Computed values

At the r2SCAN+rVV10 level, the reaction O-H* + Ru(PhEt)(Et-chd) → O-Ru(Et-chd)(PhEt·H)* (Ru(PhEt)(Et-chd) = (1-ethyl-1,4-cyclohexadiene)(ethylbenzene)ruthenium) on model native oxide of W: a-WO3, 4.1 OH nm⁻² (1.46 nm² periodic slab model) (remark: not checked against measurements; one patch of a glass that a learned potential made; the path runs on past a lower product) shows an energy of the adsorbed products relative to the separated reactants of -1.27 eV. At the hybrid DFT (HSE06) level, wurtzite-structure Al0.67Sc0.33N containing 2.08 at.% zinc and 2.08 at.% silicon relative to total cations (relaxed lattice parameters and positions (zero stress), one Al30Sc16SiZnN48 SQS, no configurational averaging) shows a static dielectric constant perpendicular to c at fixed strain of 9.29 and an εzz (static, z ∥ c) at constant strain of 13.02. At the DFT (r2SCAN) level, interstitial H next to interstitial O in α-quartz SiO2 (P3221) (charge -1) (remark: such values missed their lab check) shows an initial-state O 1s core-level binding energy shift relative to the pristine crystal for an atom 3.1 Å from the defect center of -0.89 eV, a ΔEB(O 1s) relative to the perfect crystal (initial state, mean of 2 atoms 3.3 Å from the defect centre) of -0.54 eV, an initial-state O 1s BE shift vs. pristine bulk (one atom at 3.8 Å from the defect center, lower-valued of 2 distinct environments there) of -1.26 eV and an O 1s BE shift vs. defect-free bulk in the initial-state approximation (single atom 3.8 Å from the defect centre, higher-valued of 2 environments at this distance) of -0.99 eV. At the r2SCAN-D4//ωB97X-D3(BJ) level, the gas-phase dissociation RhCp(CO)(SMe2) → RhCp(SMe2) + CO (remark: not checked against measurements; a ground state's spin is unsure) shows a dissociation energy at 0 K of 2.68 eV.